Calculations on InKTe2 in I4/mcm with HSE06 yield a calculated VBM–CBM gap of 1.76 eV. Calculations on Ca3Nb2O8 in I41/a with HSE06 yield a calculated VBM–CBM gap of 5.21 eV. With r²SCANh, we obtain for Y3AlO6 in Cmc21 a calculated VBM–CBM gap of 5.96 eV. With HSE06+D3, we obtain for MgSeTeZn in R3m a calculated VBM–CBM gap of 2.66 eV. Calculations on BeHg2Te3 in Cc with r²SCANh yield a calculated VBM–CBM gap of 1.20 eV. Calculations on zirconium(IV) oxide in P42/nmc with PBE0 yield a calculated VBM–CBM gap of 6.50 eV. As measured, it has a band gap of 5.8 eV (tetragonal). Calculations on O15Ra5Ta4 in P-3m1 with DD-RSH-CAM with spin-orbit coupling yield a calculated VBM–CBM gap of 5.54 eV. Calculations on Hf3N2O3 in Cmcm with DD-RSH-CAM with spin-orbit coupling yield a calculated VBM–CBM gap of 5.41 eV.